Calculated properties

## the aqueous conversion of [Hg(C5H7O2)(H2O)3]⁺ (roughly seesaw, singlet, ligand bound by 1 C) to [Hg(C5H7O2)(H2O)2]⁺ (T-shaped, singlet, ligand bound by 1 C), balanced by liquid water; ligand, in any protonation state: acetylacetonate
ωB97M-V/SMD//B3LYP-D4 with no outer waters results
remark: not checked against measurements
standard Gibbs energy change at 25 °C: 2.0 kJ/mol

## the aqueous conversion of [Mn(C3H2O4)2(H2O)2]²⁻ (octahedral, sextet, ligand bound by 4 carboxyl O) to [Mn(C3H2O4)2]²⁻ (tetrahedral, sextet, ligand bound by 4 carboxyl O), balanced by liquid water; ligand, in any protonation state: malonate
ωB97M-V/SMD//B3LYP-D4 with no outer waters results
remark: not checked against measurements
standard Gibbs energy change at 25 °C: 19.8 kJ/mol

## aqueous conversion of [La(SO4)(OH)(H2O)6] (distorted dodecahedral, singlet, ligand bound by 1 sulfuryl O) to [La(SO4)(OH)(H2O)4] (octahedral, singlet, ligand bound by 1 sulfuryl O), balanced by liquid water; ligand, in any protonation state: sulfate
LC-ωPBE-D3(BJ)/SMD//B3LYP-D4 with no outer waters results
remark: not checked against measurements
standard Gibbs energy change at 25 °C: -9.1 kJ/mol

## aqueous conversion of [Zr(C2H3O2)(OH)(H2O)5]²⁺ (dodecahedral, singlet, ligand bound by 2 carboxyl O) to [Zr(C2H3O2)(OH)(H2O)4]²⁺ (pentagonal bipyramidal, singlet, ligand bound by 2 carboxyl O), balanced by liquid water; ligand, in any protonation state: acetate
r²SCAN-D4/SMD//B3LYP-D4 with no outer waters results
remark: not checked against measurements
standard Gibbs energy change at 25 °C: 1.7 kJ/mol

## aqueous conversion of [RuO2(H2PO4)(OH)(H2O)] (trigonal bipyramidal, singlet, ligand bound by 1 phosphoryl O, protonated at phosphoryl O ×2) to [RuO2(H2PO4)(OH)(H2O)] (trigonal bipyramidal, triplet, ligand bound by 1 phosphoryl O, protonated at phosphoryl O ×2), ligand, in any protonation state: phosphate
PBE0-D3(BJ)/SMD//B3LYP-D4 with no outer waters results
remark: not checked against measurements; a closed shell was kept, though an open one is lower
standard Gibbs energy change at 25 °C: -9.9 kJ/mol

## aqueous conversion of [Ta(C2H2O3)(OH)4]⁻ (distorted octahedral, singlet, ligand bound by 1 alcohol O and 1 carboxyl O) to [TaO(C2H2O3)(OH)2]⁻ (square pyramidal, singlet, ligand bound by 1 alcohol O and 1 carboxyl O), balanced by liquid water; ligand, in any protonation state: glycolate
r²SCAN-D4/SMD//B3LYP-D4 with no outer waters results
remark: not checked against measurements
standard Gibbs energy change at 25 °C: 12.2 kJ/mol

## aqueous conversion of [Sn(C2H9N2)(OH)(H2O)2]²⁺ (seesaw, singlet, ligand bound by 1 amine N, protonated at amine N) to [Sn(C2H8N2)(H2O)2]²⁺ (seesaw, singlet, ligand bound by 2 amine N), balanced by liquid water; ligand, in any protonation state: ethylenediamine
ωB97M-V/SMD//B3LYP-D4 with 12 explicit outer waters and a learned potential's vibrations results
remark: not checked against measurements; unsure by about 10 kJ/mol
standard Gibbs energy change at 25 °C: 14.0 kJ/mol

## aqueous conversion of [Au(C2H3O2)2(H2O)2]⁺ (square planar, singlet, ligand bound by 2 carboxyl O) to [Au(C2H3O2)(C2H4O2)(OH)(H2O)]⁺ (square planar, singlet, ligand bound by 2 carboxyl O, protonated at carboxyl O), balanced by liquid water; ligand, in any protonation state: acetate
r²SCAN-D4/SMD//B3LYP-D4 with no outer waters results
remark: not checked against measurements
standard Gibbs energy change at 25 °C: 23.1 kJ/mol

## aqueous conversion of [Mg(C4H3O6)(H2O)4]⁻ (octahedral, singlet, ligand bound by 1 alcohol O and 1 alcohol OH, protonated at coordinated alcohol O) to [Mg(C4H4O6)(OH)(H2O)2]⁻ (octahedral, singlet, ligand bound by 1 alcohol OH and 2 carboxyl O, protonated at alcohol O and coordinated alcohol O), balanced by liquid water; ligand, in any protonation state: L-tartrate
LC-ωPBE-D3(BJ)/SMD//B3LYP-D4 with no outer waters results
remark: not checked against measurements
standard Gibbs energy change at 25 °C: -11.3 kJ/mol

## the aqueous conversion of [Cd(C6H4O2)2(H2O)2]²⁻ (distorted trigonal bipyramidal, singlet, ligand bound by 3 phenolic O) to [Cd(C6H4O2)2]²⁻ (tetrahedral, singlet, ligand bound by 4 phenolic O), balanced by liquid water; ligand, in any protonation state: catecholate
LC-ωPBE-D3(BJ)/SMD//B3LYP-D4 with no outer waters results
remark: not checked against measurements
standard Gibbs energy change at 25 °C: -35.3 kJ/mol

## aqueous conversion of [Ta(C3H4O3)(OH)4]⁻ (distorted octahedral, singlet, ligand bound by 1 alcohol O and 1 carboxyl O) to [TaO(C3H4O3)(OH)2]⁻ (square pyramidal, singlet, ligand bound by 1 alcohol O and 1 carboxyl O), balanced by liquid water; ligand, in any protonation state: L-lactate
ωB97M-V/SMD//B3LYP-D4 with no outer waters results
remark: not checked against measurements
standard Gibbs energy change at 25 °C: 14.7 kJ/mol

## aqueous conversion of [Cd(C5H7O2)(OH)(H2O)2] (distorted trigonal bipyramidal, singlet, ligand bound by 2 carbonyl O) to [Cd(C5H7O2)(OH)] (trigonal planar, singlet, ligand bound by 2 carbonyl O), balanced by liquid water; ligand, in any protonation state: acetylacetonate
r²SCAN-D4/SMD//B3LYP-D4 with no outer waters results
remark: not checked against measurements
standard Gibbs energy change at 25 °C: 19.3 kJ/mol

## aqueous conversion of [Ru(C6H4O2)2(OH)(H2O)]²⁻ (octahedral, doublet, ligand bound by 4 phenolic O) to [Ru(C6H4O2)2(OH)(H2O)2]²⁻ (octahedral, doublet, ligand bound by 3 phenolic O), balanced by liquid water; ligand, in any protonation state: catecholate
r²SCAN-D4/SMD//B3LYP-D4 with no outer waters results
remark: not checked against measurements
standard Gibbs energy change at 25 °C: 34.1 kJ/mol

## aqueous conversion of [Zr(C4H3O6)(OH)2(H2O)2]⁻ (distorted pentagonal bipyramidal, singlet, ligand bound by 1 alcohol O, 1 alcohol OH and 1 carboxyl O, protonated at coordinated alcohol O) to [Zr(C4H4O6)(OH)3(H2O)2]⁻ (octahedral, singlet, ligand bound by 1 carboxyl O, protonated at alcohol O ×2), balanced by liquid water; ligand, in any protonation state: L-tartrate
ωB97M-V/SMD//B3LYP-D4 with no outer waters results
remark: not checked against measurements
standard Gibbs energy change at 25 °C: 2.1 kJ/mol